Calculated properties

Task: estimate the r2SCAN meta-GGA result for CuAu-ordered Ga<sub>2</sub>AsP in P-4m2.
Answer: distance to the next valence band 0.00 eV

Q: What does r2SCAN meta-GGA give for monoclinic In<sub>3</sub>AgSr<sub>3</sub> in C2/m?
A: The mean Bader basin volume (Sr) is 22.9 Å³, the mean Bader basin volume (Ag) is 30.5 Å³ and the mean Bader basin volume (In) is 42.2 Å³.

Task: estimate the r2SCAN meta-GGA result for tetragonal In<sub>4</sub>Pd<sub>2</sub>Sc in P4/mmm.
Answer: width of hyperbolic range 0.00 eV and mean interband ε2 from 800 to 2500 nm 31

Q: What does r²SCAN shifted to the HSE06 gap give for monoclinic PuTe<sub>2</sub>O<sub>6</sub> in P2<sub>1</sub>/c?
A: The onset of direct absorption at 1 per μm is 2.87 eV, the calculated onset above band gap is 0.08 eV, the onset of direct absorption at 10 per μm is 4.53 eV, the direct absorption at 589 nm is 0.00 per μm and the efficiency of an ideal solar cell 0.5 μm thick by direct absorption is 5.9 %.

Q: What does r²SCAN+rVV10 give for hexagonal Sc<sub>2</sub>Y<sub>3</sub>Sb<sub>3</sub> in P6<sub>3</sub>/mcm?
A: The field gradient Vzz (Sb) is -6.97 ×10²¹ V/m², the field gradient's asymmetry (Sb) is 0.93, the quadrupole coupling size (Sb) is 91.5 MHz and the highest NQR line (Sb) is 24.5 MHz.

Q: What does r2SCAN meta-GGA give for orthorhombic Sn<sub>2</sub>AuBa in Cmcm?
A: The field gradient Vzz (Ba) is 6.27 ×10²¹ V/m², the field gradient's asymmetry (Ba) is 0.48, the quadrupole coupling size (Ba) is 35.8 MHz, the highest NQR line (Ba) is 18.6 MHz, the field gradient Vzz (Sn) is 7.92 ×10²¹ V/m² and the field gradient's asymmetry (Sn) is 0.09.

Q: What does r2SCAN meta-GGA give for Sc6IrGe2 in P-62m?
A: The formation energy is -0.80 eV/atom.

Task: estimate the r2SCAN meta-GGA result for AgPd2F5 in C2/m.
Answer: mean Bader basin volume (Ag) 21.1 Å³, mean Bader basin volume (Pd) 15.2 Å³ and mean Bader basin volume (F) 12.6 Å³

Q: What does r²SCAN+rVV10 give for monoclinic La<sub>6</sub>SbP<sub>2</sub>Te<sub>3</sub> in C2/m?
A: The formation energy is -1.84 eV/atom.

Q: What does r2SCAN meta-GGA give for tetragonal RhRu<sub>2</sub>YB in P4/mmm?
A: The mean Bader charge (Y) is 1.70 e, the mean Bader charge (Ru) is -0.42 e, the mean Bader charge (Rh) is -0.60 e and the mean Bader charge (B) is -0.26 e.

Task: estimate the r2SCAN meta-GGA result for orthorhombic Au<sub>5</sub>Ca<sub>6</sub>As in Immm.
Answer: width of hyperbolic range 0.00 eV and mean interband ε2 from 800 to 2500 nm 26

Task: estimate the r²SCAN+rVV10 result for zinc-blende manganese telluride.
Answer: distance to the next valence band of its spin 0.00 eV

Q: What does r²SCAN + spin-orbit coupling give for trigonal TiSc<sub>2</sub>Ag<sub>2</sub>S<sub>6</sub> in P-31m?
A: The valence spin splitting is 0.00 meV, the valence spin splitting coefficient α is 0.00 eV Å, the conduction spin splitting is 0.00 meV and the conduction spin splitting coefficient α is 0.00 eV Å.

Q: What does r²SCAN+rVV10 give for trigonal GaGeSe<sub>3</sub> in P-31m?
A: The electrons per atom (filled shells, Ga 4s) is 1.1, the band centre from the valence band top (filled shells, Ga 4s) is -6.45 eV, the electrons per atom (filled shells, Ga 4p) is 1.7, the electrons per atom (filled shells, Ge 4s) is 1.3, the band centre from the valence band top (filled shells, Ge 4s) is -9.21 eV and the electrons per atom (filled shells, Ge 4p) is 2.4.

Q: What does r2SCAN meta-GGA give for KNbWO6 in Ima2?
A: The nearest neighbours (W–O) is 1.76 Å, the nearest neighbours (Nb–O) is 1.90 Å and the nearest neighbours (K–O) is 2.73 Å.

Q: What does r²SCAN+rVV10 give for hexagonal CoLa<sub>6</sub>Te<sub>2</sub> in P-62m?
A: The mean Bader basin volume (La) is 28.2 Å³, the mean Bader basin volume (Co) is 24.9 Å³ and the mean Bader basin volume (Te) is 36.8 Å³.

Task: estimate the r2SCAN meta-GGA result for Pt3Si in C2/m.
Answer: unscreened plasma energy of free electrons 2.38 eV, least unscreened plasma energy over polarisations 2.03 eV, lowest plasmon 18.81 eV, sunlight absorbed by an opaque piece 43 %, daylight through a 10 nm film 18 % and width of hyperbolic range 0.00 eV

Q: What does r2SCAN meta-GGA give for tetragonal Sn<sub>3</sub>AlAg<sub>12</sub> in P4/mmm?
A: The states at Fermi level with spin-orbit coupling is 0.29 per eV per atom.

Task: estimate the r²SCAN shifted to the HSE06 gap result for monoclinic SnCuAsSe<sub>3</sub> in P2<sub>1</sub>/m.
Answer: refractive index at long wavelengths 4.47, electronic permittivity 20.0, refractive index at 589 nm 4.98, birefringence at long wavelengths 1.076, birefringence at 589 nm 1.843 and onset of direct absorption at 1 per μm 0.84 eV

Task: estimate the r2SCAN meta-GGA result for tetragonal In<sub>3</sub>Mg in P4/mmm.
Answer: reflectance (450 nm) 90 %, reflectance (550 nm) 89 %, reflectance (633 nm) 89 % and reflectance (650 nm) 90 %

Task: estimate the r²SCAN+U result for monoclinic Ru<sub>2</sub>Ga<sub>2</sub>Cu<sub>3</sub>CaO<sub>12</sub> in C2/m.
Answer: electrons per atom (filled shells, Cu 3d) 9.2, band centre from the valence band top (filled shells, Cu 3d) -3.71 eV, electrons per atom (filled shells, Ga 4s) 0.5, band centre from the valence band top (filled shells, Ga 4s) -6.77 eV, electrons per atom (filled shells, Ga 4p) 0.7 and band centre from the valence band top (filled shells, Ga 4p) -4.80 eV

Task: estimate the r2SCAN meta-GGA result for MoMnCo2 in Fm-3m.
Answer: interband ε2 (0.5 eV) 26, interband ε2 (0.75 eV) 25, interband ε2 (1 eV) 28, interband ε2 (1.25 eV) 29, interband ε2 (1.5 eV) 35 and interband ε2 (2 eV) 46

Task: estimate the r2SCAN meta-GGA result for the 119Sn Mössbauer spectrum of SrPtSnGe2 in I4mm.
Answer: isomer shift against CaSnO3 or SnO2 (Sn) 2.00 mm/s, quadrupole splitting (Sn) 0.77 mm/s, field gradient Vzz (Sn) -9.31 ×10²¹ V/m² and field gradient's asymmetry (Sn) 0.00

Task: estimate the r2SCAN meta-GGA result for orthorhombic In<sub>5</sub>AuRh<sub>6</sub> in Cmmm.
Answer: electrons per atom (filled shells, Rh 4d) 8.5, band centre from the Fermi level (filled shells, Rh 4d) -2.24 eV, electrons per atom (filled shells, Au 5d) 9.6, band centre from the Fermi level (filled shells, Au 5d) -4.36 eV, electrons per atom (filled shells, In 5s) 1.0 and band centre from the Fermi level (filled shells, In 5s) -6.74 eV